Simulation summary

| crystal | space group | system | theory | remark | result | experiment |
|---|---|---|---|---|---|---|
| Pb4Sn2S3Se3 | P1, triclinic | Bi_Sn defect (next to 2 S and 4 Se), 1/4 substitution | DFT (PBEsol) | - | lattice constant a 4.244 Å; lattice constant b 7.265 Å; lattice constant c 11.11 Å; mean distance from the doped site to its 6 nearest neighbours 2.932 Å; change in volume per atom 0.565 % | - |
| BaAg4Sb2 | P42/mnm | - | DFT (r2SCAN) | - | lattice constant a 8.634 Å; lattice constant c 4.561 Å; density 7.934 g/cm³; mean distance to the nearest neighbour 2.945 Å; shortest distance between two atoms 2.863 Å | - |
| Mg6SSe5 | C2/m | - | hybrid DFT (HSE06) | - | lattice constant a 6.641 Å; lattice constant b 11.50 Å; lattice constant c 6.638 Å; density 3.979 g/cm³; mean distance to the nearest neighbour 2.674 Å; β of the conventional cell 109.5 ° | - |
| Ta4Rh5In | P4/mmm, tetragonal | - | DFT (r2SCAN) | - | lattice constant a 2.892 Å; lattice constant c 18.87 Å; density 14.23 g/cm³; mean distance to the nearest neighbour 2.771 Å; shortest distance between two atoms 2.744 Å | - |
| BaMgSi | Pnma | Al substituting for Mg, 1 in 8 | DFT (PBEsol) | - | lattice constant a 8.091 Å; lattice constant b 4.682 Å; lattice constant c 8.321 Å; mean distance from the doped site to its 4 nearest neighbours 2.749 Å; change in volume per atom -1.505 % | - |
| Rh3NiAl4 | P4/mmm, tetragonal | - | DFT (r2SCAN) | - | lattice constant a 2.970 Å; lattice constant c 11.67 Å | - |
| AuAsO3 | C2/m, monoclinic | - | DFT (r2SCAN) | - | lattice constant a 4.978 Å; lattice constant b 8.405 Å; lattice constant c 6.331 Å | - |
| MnFeNiGa | F-43m | Hg substituting for Ga, 1 in 8 | DFT (r2SCAN) | - | lattice constant a 5.762 Å; mean distance from the doped site to its 8 nearest neighbours 2.592 Å; change in volume per atom 2.340 % | - |
| Zr5Te6 | P-3m1, trigonal | Nb_Zr defect (site 1 of 4), 1/15 substitution | DFT (r2SCAN) | - | lattice constant a 11.78 Å; lattice constant c 7.149 Å; mean distance from the doped site to its 6 nearest neighbours 2.964 Å; change in volume per atom -0.692 % | - |
| niobium monoxide | Pm-3m, cubic | Co_Nb defect, 1/12 substitution | DFT (r2SCAN) | - | lattice constant a 4.197 Å; mean distance from the doped site to its 4 nearest neighbours 2.114 Å; change in volume per atom -1.440 % | - |
| Hg2Zn2S3Se | Cm, monoclinic | Br_Se defect, 1/4 substitution | DFT (r2SCAN) | - | lattice constant a 15.11 Å; lattice constant b 4.035 Å; lattice constant c 7.080 Å; mean distance from the doped site to its 4 nearest neighbours 2.813 Å; change in volume per atom 2.242 % | - |
| cubic barium disilicide | - | Au_Si defect, 1/16 substitution | DFT (r2SCAN) | - | lattice constant a 6.749 Å; mean distance from the doped site to its 3 nearest neighbours 2.522 Å; change in volume per atom 0.363 % | - |
| YSiTe3 | P-31m, trigonal | P_Te defect, 1/18 substitution | r2SCAN+D3(BJ) | - | lattice constant a 7.226 Å; lattice constant c 7.155 Å; mean distance from the doped site to its nearest neighbour 2.187 Å; change in volume per atom -2.752 % | - |
| Sn5Te7 | P-3m1 | - | r2SCAN+rVV10 | - | lattice constant a 4.310 Å; lattice constant c 23.68 Å | - |
| Ca2CoPtN | P4/mmm | - | DFT (r2SCAN) | - | lattice constant a 4.987 Å; lattice constant c 3.455 Å | - |
| Mg2Sc3Ni3 | P63/mcm, hexagonal | - | DFT (r2SCAN) | - | lattice constant a 7.688 Å; lattice constant c 5.383 Å | - |
| CaAg2Ge2 | I4/mmm, tetragonal | - | DFT (r2SCAN) | - | lattice constant a 4.316 Å; lattice constant c 10.93 Å; density 6.542 g/cm³; mean distance to the nearest neighbour 2.673 Å; shortest distance between two atoms 2.395 Å | a = 4.33, c = 10.93 Å (ThCr2Si2 type) |
| CaMnSb2 | P4/nmm, tetragonal | - | DFT (r2SCAN) | not the ground state | lattice constant a 4.348 Å; lattice constant c 11.20 Å | - |
| La5Rh2Bi | Fmmm, orthorhombic | Pb_Bi defect, 1/4 substitution | DFT (r2SCAN) | doubtful: the k-mesh, or the interpolation on it, may be too coarse | lattice constant a 11.55 Å; lattice constant b 11.61 Å | - |
| scandium digermanide | C2/c, monoclinic | Al_Ge defect (site 2 of 3), 1/32 substitution | DFT (r2SCAN) | - | lattice constant a 5.413 Å; lattice constant b 5.413 Å; lattice constant c 15.28 Å; mean distance from the doped site to its 8 nearest neighbours 2.832 Å; change in volume per atom -0.154 % | - |
| Mg2NiO3 | P-3m1 | - | hybrid DFT (HSE06) | - | lattice constant a 2.972 Å; lattice constant c 7.221 Å; density 4.669 g/cm³; mean distance to the nearest neighbour 2.091 Å; shortest distance between two atoms 2.087 Å | - |
| Sr3Hg2Sn2 | Immm | - | DFT (PBEsol) | - | lattice constant a 4.300 Å; lattice constant b 4.848 Å; lattice constant c 21.00 Å; density 6.839 g/cm³; mean distance to the nearest neighbour 3.084 Å; mean distance from Sn to its 2 nearest neighbours 2.920 Å | - |
| Y8CP3Se3 | R-3m, rhombohedral | Zr_Y defect (6-fold site), 1/16 substitution | DFT (r2SCAN) | - | lattice constant a 7.897 Å; lattice constant c 19.82 Å; mean distance from the doped site to its 6 nearest neighbours 2.760 Å; change in volume per atom -1.201 % | - |
| Ti2MnSe6 | C2/m, monoclinic | - | r2SCAN+rVV10 | - | lattice constant a 13.55 Å; lattice constant b 3.546 Å; lattice constant c 8.638 Å; density 5.269 g/cm³; mean distance to the nearest neighbour 2.514 Å; β of the conventional cell 108.5 ° | - |